Crystal	System	Theory	Remark	net spin moment, q = -1 [Bohr magnetons]	Minimum bond length at the H atom (H–Si bond), charge state -1 [Å]	IAO partial charge on H (charge state -1) [e]
interstitial H near the interface of SiO2 on 4H-SiC(11-20)	1.5 Å into the 4H-SiC from interface 1, bonded to 1 C + 1 Si at charge +1, bonded to 2 Si at charge -1	HSE06	one site in one model	0.00	1.676	-0.29